Compound; Case; Functional; Remark; Stable charge state at the VBM of amorphous In3GaZn2O8 [e]; Most stable charge state when EF lies at the CBM of a-In3GaZn2O8 [e]
O_i near the a-HfO2/a-In3GaZn2O8 interface; a-HfO2, 1.4 Å from interface 2, neighbours 2 Hf + 1 O at q = 0, 2 Hf + 1 Zn at q = -2; r²SCAN; "one site in one model; shallow levels aren't counted; the defect moves or rebonds away from this site"; 0.00; -2